At the r2SCAN molecular dynamics level, one impact of a neutral 25 eV Kr atom on chlorine-terminated silicon (100) in the 2×1 reconstruction (one Cl at each end of every dimer) (incident along the surface normal, aim point 0.1 Å from the topmost Si, trajectory 0.75 Å from Cl (1.9 Å above the top) and 0.10 Å from a top Si, T = 0 K, depth measured down from the topmost host atom (negative above)) (remark: one trajectory, not a mean) shows a kinetic energy (KE) of the bombarding particle after 56.4 fs of 6.32 eV, a kinetic energy (KE) of the bombarding particle after 73.4 fs of 4.69 eV, a kinetic energy (KE) of the bombarding particle after 122.7 fs of 1.23 eV, a kinetic energy (KE) of the bombarding particle after 248.4 fs of 0.78 eV, a kinetic energy (KE) of the bombarding particle after 371.4 fs of 1.11 eV and a kinetic energy (KE) of the bombarding particle after 449.4 fs of 1.18 eV. At the r2SCAN molecular dynamics level, one impact of a neutral 50 eV Ar atom on a-SiO2 with 1.4 free OH/nm² (incident at 55° from the normal, on a line that passes 1.36 Å from O 3.6 Å below the top and 1.60 Å from O 4.2 Å below the top, slab at 0 K, at the moment of the greatest force on the projectile) (remark: the total energy wasn't well conserved; one trajectory, not a mean; a learned potential made the glass) shows a projectile kinetic energy of 16.48 eV.